First-principles data

a shorted metal-ferroelectric-metal structure of Pca2_1 ZrO<sub>2</sub>(111) with Ru(0001) as top and bottom electrodes (6 cation planes thick, hcp Ru strained to fit the film, abrupt single-domain model, polarization counted from cubic fluorite, with 1/2 O added and 1/2 H added for each outermost cation at its top interface, polarized toward the top interface) was studied in r2SCAN+rVV10 (remark: the same calculation in HSE06 missed its lab check), where its electron barrier Φ<sub>e</sub> at the interface with negative bound polarization charge equals 1.70 eV, its Φ<sub>n</sub> (P pointing toward the interface) equals 2.31 eV, its hole Schottky barrier height with polarization pointing away from the interface equals 2.70 eV and its E<sub>F</sub> − E<sub>V</sub> at the interface that the polarisation points towards equals 2.09 eV.